{"compound": "ZrHF3* + H* → ZrF3* + H2* step on Al-terminated ZrAl3(110) with the D0₂₃ structure", "method": "rev-vdW-DF2", "remark": "the saddle is mainly another motion than the bond's breaking", "length of the breaking Zr-H bond in the transition state [Å]": 2.47, "H–H separation in the transition state for the incipient bond [Å]": 0.77, "ν_imag of the transition state (magnitude, slab frozen) [cm⁻¹]": 128, "net atomic Bader charges summed over the adsorbate in the transition state [e]": -0.89, "E_ZPE(TS) − E_ZPE(IS) [eV]": -0.01}